With r2SCAN+D4, we obtain for a neutral missing H atom (VH) in HgC4N2H4Br2 [C2/m] (26-site supercell) a net spin moment of the cell of 1 μB and a largest spin moment on one atom of 0.446 μB.
Calculations on Ge incorporated on the Nb sublattice (GeNb) in NbO4Sc [Pnc2] (1 out of 8) with vdW-DF-cx yield a net spin moment of the cell of 0.999 μB and a largest spin moment on one atom of 0.193 μB.
Calculations on a neutral missing Cd atom (VCd) (next to 3 S and 1 Te) in Cd4HgS3Te2 [Cm] (30-site supercell) with PBEsol+D3 (remark: doubtful) yield a net spin moment of the cell of 0.012 μB.
With GGA-PBEsol, we obtain for Zn substituting for V in TaVO5 [Pnma] (1 in 4) a net spin moment of the cell of 3 μB and a largest spin moment on one atom of 0.815 μB.
Calculations on Ti incorporated on the Sb sublattice (TiSb) in a sheet of BO3Sb (1 out of 6) with r2SCAN+D3(BJ) yield a net spin moment of the cell of 1 μB and a largest spin moment on one atom of 0.643 μB.
Calculations on a neutral missing P atom (VP) (site 5 of 5) in Al5AsGaP5 [P3m1] (48-site supercell) with GGA-PBEsol (remark: doubtful: the moment doesn't fit the electron count, so bands are partly filled on this k-mesh) yield a net spin moment of the cell of 0.778 μB and a largest spin moment on one atom of 0.063 μB.
With BLYP+D3, we obtain for a neutral Ga vacancy in In2GaN3 [P31m] (36-atom cell) a net spin moment of the cell of 3 μB and a largest spin moment on one atom of 0.626 μB.
With N12, we obtain for S incorporated on the F sublattice (SF) in elpasolite Cs2CuF6K (1 out of 24) (remark: doubtful: the moment doesn't fit the electron count, so bands are partly filled on this k-mesh) a net spin moment of the cell of 6.741 μB and a largest spin moment on one atom of 1.005 μB.